Calculated properties

HSE06+D3 gives mercury arsenide (HgAs2) in P6_3/mmc a magnetization M of 0.0 Bohr magnetons per atom. r2SCAN+rVV10 predicts that Li3SbS4 in Pmn2_1 has a magnetization M of 0.0 Bohr magnetons per atom. r²SCAN predicts that CaRe2O8 in P-3m1 has a magnetization M of 0.0 Bohr magnetons per atom. r²SCAN gives Mn5Si3-type Y5Si3 a magnetization M of 0.0 Bohr magnetons per atom. r²SCAN gives V2N in Pnnm a magnetization M of 0.0 Bohr magnetons per atom. r²SCAN predicts that scandium niobium gallium carbide (ScNbGaC) in P6_3mc has a magnetization M of 0.0 Bohr magnetons per atom. r2SCAN+rVV10 predicts that cesium palladium bismuth sulfide (CsPd5BiS2) in P4/mmm has a magnetization M of 0.0 Bohr magnetons per atom. r2SCAN+U gives indium chromium oxide (In3CrO6) in R3 a magnetization M of 0.3 Bohr magnetons per atom. PBEsol predicts that intermetallic CaYHg2 in Fm-3m has a magnetization M of 0.0 Bohr magnetons per atom. r2SCAN+rVV10 predicts that Ba2Bi2Sb in Imm2 has a magnetization M of 0.0 Bohr magnetons per atom. r²SCAN gives sodium strontium tantalum oxide (Na5Sr4Ta7O24) in R3 a magnetization M of 0.0 Bohr magnetons per atom. r²SCAN predicts that calcium magnesium molybdenum oxide (CaMgMo3O8) in P6_3mc has a magnetization M of 0.0 Bohr magnetons per atom. r2SCAN+rVV10 gives intermetallic NaAgIn4Pb in P4/mmm a magnetization M of 0.0 Bohr magnetons per atom. r²SCAN gives intermetallic Ba3CaPt in R3m a magnetization M of 0.1 Bohr magnetons per atom. r²SCAN gives SrCa7Pd2 in C2/m a magnetization M of 0.0 Bohr magnetons per atom. r2SCAN+rVV10 gives hafnium telluride (HfTe) in P4/nmm a magnetization M of 0.0 Bohr magnetons per atom. r²SCAN gives intermetallic KHg2Tl2 in I4/mmm a magnetization M of 0.0 Bohr magnetons per atom. r2SCAN+rVV10 predicts that Ba2PbSb2 in Immm has a magnetization M of 0.0 Bohr magnetons per atom. r²SCAN predicts that lithium calcium bromide (Li6CaBr8) in Fm-3m has a magnetization M of 0.0 Bohr magnetons per atom. r²SCAN predicts that sodium zinc tungsten nitride (NaZnWN3) in Cmme has a magnetization M of 0.0 Bohr magnetons per atom. r²SCAN predicts that AlSiP3 in Pnma has a magnetization M of 0.0 Bohr magnetons per atom. r2SCAN+rVV10 gives Cs3AuO in P63/mmc a magnetization M of 0.0 Bohr magnetons per atom. r²SCAN gives LiPd2PtH2 in Pmm2 a magnetization M of 0.0 Bohr magnetons per atom. r²SCAN gives titanium hydride (TiH) in P6_3/mmc (remark: the magnetic order is undecided) a magnetization M of 0.3 Bohr magnetons per atom. r²SCAN gives intermetallic Na15Sn4 in I-43d a magnetization M of 0.0 Bohr magnetons per atom. r²SCAN gives thorium gold antimonide (ThAuSb) in P4/nmm a magnetization M of 0.0 Bohr magnetons per atom. HSE06 gives TlSbS2 in P21/m a magnetization M of 0.0 Bohr magnetons per atom. r²SCAN predicts that LuZnGaO4 in P2/m has a magnetization M of 0.0 Bohr magnetons per atom. r²SCAN gives Mg2SnO4 in Pbam a magnetization M of 0.0 Bohr magnetons per atom. HSE06 gives Na2GeTeO6 in R3 a magnetization M of 0.0 Bohr magnetons per atom. r2SCAN+rVV10 gives magnesium tin telluride (Mg3SnTe) in P3m1 a magnetization M of 0.0 Bohr magnetons per atom. r²SCAN gives potassium thallium silver fluoride (K2TlAgF6) in R3 a magnetization M of 0.0 Bohr magnetons per atom.